DFT results

crystal & space group & case & theory & remark & result \\
\hline
Ag$_{3}$Cu$_{2}$Cl$_{5}$ & C2/m & -2% (010) biaxial strain & PBEsol & doubtful & perpendicular strain ε$_{⊥}$ along the (010) normal 1.333 % \\
Mn$_{2}$FeZnC & P4/mmm & uniaxial [001] strain of +1.6% & PBE & - & unit-cell parameter a 3.861 Å; lattice parameter c 3.815 Å; ρ$_{calc}$ 7.099 g/cm3; average nearest-neighbor distance ⟨d$_{NN}$⟩ 2.078 Å; shortest C nearest-neighbour distance 1.907 Å; distance from C to its farthest first-shell neighbor 1.930 Å \\